Simulation summary

Calculations on C12H8N2O4Pd in P21/c, #14 with r2SCAN+rVV10 yield an energy separation between the two highest valence bands of 0.00 eV.

Calculations on NaInBr4 in P212121, #19 with r2SCAN+rVV10 yield an energy separation between the two highest valence bands of 0.00 eV.

With DFT (r2SCAN), we obtain for Rb6Si10O23 in Amm2, #38 an energy separation between the two highest valence bands of 0.00 eV.

With DFT (r2SCAN), we obtain for K6Ti2O7 in P21/c an energy separation between the two highest valence bands of 0.00 eV.

Calculations on Li4SrN2 in I41/amd, #141 with DFT (r2SCAN) yield an energy separation between the two highest valence bands of 0.07 eV.

Calculations on BiAuIn4Se8 in R3m, #160 with r2SCAN+rVV10 yield an energy separation between the two highest valence bands of 0.00 eV.

Calculations on Li3WO4 in P-1, #2 with r2SCAN+U yield an energy separation between the two highest valence bands of 1.96 eV.

Calculations on C3H10ClNO3 in P212121 with r2SCAN+rVV10 yield an energy separation between the two highest valence bands of 0.00 eV.